Simulation summary

Within PBEsol, the Ruddlesden–Popper (RP) compound Sr4Zr3O10 ((001) layer biaxially strained by +2%, P21/c space group) (remark: not checked against measurements; the Ruddlesden-Popper cell can't hold tilts that may lower it) is found to have a lowest zone-centre optical mode frequency (34-atom cell, LO–TO splitting neglected) of 58 cm^-1 and a highest Γ-point optical phonon frequency (34-atom cell, without LO-TO splitting) of 745 cm^-1.
Within PBEsol, perovskite-type KTaO3 in which sodium replaces 4 of the potassium atoms in 8 formula units (one quasi-random cell, stress-free, space group Pmmm) (remark: not checked against measurements; functionals give different space groups) is found to have a lowest zone-centre optical mode frequency (40-atom cell, LO–TO splitting neglected) of 38 cm^-1 and a highest Γ-point optical phonon frequency (40-atom cell, without LO-TO splitting) of 945 cm^-1.
NaCl-type CaO with 8 Ba substituted for Ca per 16 formula units (SQS, no configurational averaging, zero stress, space group: P1) was studied in PBEsol (remark: not checked against measurements), where its lowest zone-centre optical mode frequency (32-atom cell, LO–TO splitting neglected) equals 49 cm^-1 and its highest Γ-point optical phonon frequency (32-atom cell, without LO-TO splitting) equals 442 cm^-1.